{"compound": "Sc2InYN4", "space_group": "Cmmm", "method": "DFT (PBEsol)", "average electron effective mass [m_e]": 0.28}
{"compound": "LaZrCo2Ga2", "space_group": "P-3m1", "method": "DFT (PBEsol)", "remark": "without LO-TO splitting", "maximum zone-center phonon frequency (no LO-TO splitting) [1/cm]": 220}
{"compound": "rhombohedral Bi2Hf3", "space_group": "R-3m", "method": "r2SCAN meta-GGA", "lowest optical phonon frequency at Γ (imaginary shown as negative) [1/cm]": 54.81}
{"compound": "SrCaZn4Bi4", "space_group": "C2/m", "method": "optB86b-vdW", "electronic DOS in a window of about ±0.4 eV centered on the Fermi energy [states/eV per atom]": 0.098}
{"compound": "orthorhombic InMg2PN4", "space_group": "Pmn2_1", "method": "MACE-MPA-0 (machine-learned potential)", "G_H [GPa]": 71.11, "aggregate Young's modulus Y (VRH) [GPa]": 181.4, "Poisson's ratio ν_H in the Hill approximation": 0.275, "polycrystalline P-wave velocity [km s⁻¹]": 7.332, "speed of sound (shear waves, polycrystal) [km s⁻¹]": 4.082, "θ_D from elastic constants [K]": 588.2}
{"compound": "monoclinic RbCsO2Cl", "space_group": "Cm", "method": "SevenNet-0 (machine-learned potential)", "heat of formation [eV atom⁻¹]": -1.34}
{"compound": "hexagonal CaSrNI", "space_group": "P6_3mc", "method": "PET-OMAD-S (machine-learned potential)", "G_H [GPa]": 30.16, "aggregate Young's modulus Y (VRH) [GPa]": 75.07, "elastic stiffness c11 [GPa]": 97.46, "elastic stiffness c12 [GPa]": 33.94, "elastic stiffness c13 [GPa]": 22.09, "elastic stiffness c33 [GPa]": 91.41}
{"compound": "Ti6Nb4CoPd", "space_group": "I4/mmm", "method": "optB86b-vdW", "remark": "doubtful: it includes the strain energy of another functional's geometry", "heat of formation [eV atom⁻¹]": -0.13}